Crystal; Symmetry; System; Theory; Remark; Result; observed
rocksalt CaO; -; stress-free, space group Fm-3m, pseudocubic axes a ≤ b ≤ c; PBEsol; -; "lattice constant a 4.764 Å; lattice constant b 4.764 Å; lattice constant c 4.764 Å; volume per formula unit 27.03 Å³"; -
Pca2₁ HfO₂ with 6.25% Nd on cation sites, compensated by vacancies on 1.56% of O sites; -; (111) film at +2% biaxial strain, one quasi-random Hf30Nd2O63 cell; r2SCAN+rVV10; not checked against measurements; "lattice constant a 5.301 Å; lattice constant b 5.085 Å; lattice constant c 5.115 Å"; -
beta-MgPd₃; Pm3̄m; -; RPBE; -; lattice constant a 4.0096 Å; -
perovskite SrTiO3 with 5 Ba for Sr in 8 formula units; -; one quasi-random cell, stress-free, space group Cm, pseudocubic axes a ≤ b ≤ c; r2SCAN+rVV10; not checked against measurements; "lattice constant a 3.963 Å; lattice constant b 3.964 Å; lattice constant c 3.964 Å; volume per formula unit 62.28 Å³; mean bond angle at the anions that join octahedra 173.5 degrees; largest deviation of a cell angle from 90° 0.1 degrees"; -
zinc blende AlN doped with 6.25% B on the cation sites; -; stress-free, one quasi-random Al45B3N48 cell; r2SCAN; not checked against measurements; lattice constant a 4.326 Å; -
polar orthorhombic (Pca21) ZrO₂ with Al on 6.25% of the cation sites and Ta on 6.25% of the cation sites; -; stress-free, one quasi-random Zr28Al2Ta2O64 cell; r2SCAN+rVV10; not checked against measurements; "lattice constant a 5.273 Å; lattice constant b 5.019 Å; lattice constant c 5.056 Å"; -
zinc blende AlN doped with 4.17% Dy on the cation sites; -; stress-free, one quasi-random Al46Dy2N48 cell; r2SCAN; not checked against measurements; lattice constant a 4.408 Å; -
perovskite PbSnO3; -; stress-free, space group R3c, pseudocubic axes a ≤ b ≤ c; LDA; this method missed its lab check; "lattice constant a 4.046 Å; lattice constant b 4.046 Å; lattice constant c 4.046 Å; volume per formula unit 66.23 Å³"; -
rutile cell of 8 TiO₂ formula units with 2 Ti replaced with Al and 1 O atom removed; -; lowest arrangement found, (101) film at +2% biaxial strain, space group P1, the ideal rutile cell's axes; r2SCAN+rVV10; not checked against measurements; "lattice constant a 4.588 Å; lattice constant b 4.625 Å; lattice constant c 2.940 Å; volume per formula unit 31.17 Å³; largest deviation of a cell angle from 90° 1.8 degrees"; -
rutile-type TiO₂–SiO₂ superlattice with (001) interfaces; -; 3 and 1 cation planes in turn, stress-free, space group Amm2, the ideal rutile cell's axes a ≤ b; LDA; not checked against measurements; "lattice constant a 4.450 Å; lattice constant b 4.450 Å; lattice constant c 2.874 Å; volume per formula unit 28.46 Å³; largest deviation of a cell angle from 90° 0.1 degrees"; -
polar orthorhombic (Pca21) Hf₀.₅Zr₀.₅O₂ with Ta on 3.12% of the cation sites and N on 1.56% of the anion sites; -; stress-free, one quasi-random Zr16Hf15TaO63N cell; PBEsol; not checked against measurements; "lattice constant a 5.241 Å; lattice constant b 5.030 Å; lattice constant c 5.055 Å"; -
Fe; Im-3m; -; PBEsol; -; lattice constant a 2.788 Å; a = 2.87 Å (298 K)
rutile TiO2; -; (100) film at +3% biaxial strain, space group Pnn2, the ideal rutile cell's axes; r2SCAN+rVV10; not checked against measurements; "lattice constant a 4.438 Å; lattice constant b 4.721 Å; lattice constant c 3.039 Å; volume per formula unit 31.84 Å³"; -
wurtzite AlN with Lu on 8.33% of the cation sites; -; (0001) film at +2% biaxial strain, one quasi-random Al44Lu4N48 cell; LDA; not checked against measurements; "lattice constant a 3.202 Å; lattice constant c 4.893 Å"; -
Ruddlesden-Popper phase Ca₃Ti₂O₇; -; (001) film at 0% biaxial strain, space group Cmc21, the ideal Ruddlesden-Popper cell's axes a ≤ b; LDA; not checked against measurements; "lattice constant a 3.786 Å; lattice constant b 3.786 Å; lattice constant c 19.066 Å; volume per formula unit 136.68 Å³; mean bond angle at the anions that join octahedra 155.1 degrees"; -
Pca2₁ Hf₀.₅Zr₀.₅O₂ with 6.25% Sc on cation sites, compensated by vacancies on 1.56% of O sites; -; (001) film at +3% biaxial strain, one quasi-random Hf15Zr15Sc2O63 cell; r2SCAN; not checked against measurements; "lattice constant a 5.415 Å; lattice constant b 5.202 Å; lattice constant c 5.013 Å"; -
polar orthorhombic (Pca21) Hf0.5Zr0.5O2 with Y on 6.25% of the cation sites and compensating vacancies on 1.56% of the O sites; -; (001) film at +1% biaxial strain, one quasi-random Hf15Zr15Y2O63 cell; r2SCAN; not checked against measurements; "lattice constant a 5.331 Å; lattice constant b 5.117 Å; lattice constant c 5.077 Å"; -
Er-doped wurtzite GaN with Er on 33.3% of cation sites; -; stress-free, one quasi-random Ga32Er16N48 cell; LDA; not checked against measurements; "lattice constant a 3.352 Å; lattice constant c 5.238 Å"; -
Pca2₁ Hf₀.₂₅Zr₀.₇₅O₂ with 3.12% Ge on the cation sites; -; stress-free, one quasi-random Zr24Hf7GeO64 cell; LDA; not checked against measurements; "lattice constant a 5.212 Å; lattice constant b 4.998 Å; lattice constant c 5.018 Å"; -
zinc-blende Al₀.₆₇Sc₀.₃₃N co-doped with 4.17% Be on the cation sublattice and 4.17% O on the anion sublattice; -; stress-free, one quasi-random Al30Sc16Be2N46O2 cell; LDA; not checked against measurements; lattice constant a 4.483 Å; -
Li₂IrGa; F4̄3m; -; PBEsol; -; lattice constant a 5.918 Å; -
h-BN-like GaN with 33.3% Sc substitution on the cation sublattice, layers constrained to be planar; -; clamped to the wurtzite phase's (0001) plane at +1% biaxial strain, one quasi-random Ga32Sc16N48 cell; PBEsol; not checked against measurements; "lattice constant a 3.332 Å; lattice constant c 4.749 Å"; -
zinc blende AlN doped with 8.33% Er on the cation sites; -; stress-free, one quasi-random Al44Er4N48 cell; r2SCAN; not checked against measurements; lattice constant a 4.439 Å; -
anatase TiO2 with 2 Dy for Ti and 1 O vacancy in 8 formula units; -; lowest arrangement found, stress-free, space group P1, the ideal anatase cell's axes a ≤ b; PBEsol; "not checked against measurements; the anatase cell is probably only metastable; the anatase cell is partly reconstructed"; "lattice constant a 3.644 Å; lattice constant b 3.850 Å; lattice constant c 10.527 Å; volume per formula unit 36.70 Å³; largest deviation of a cell angle from 90° 5.5 degrees"; -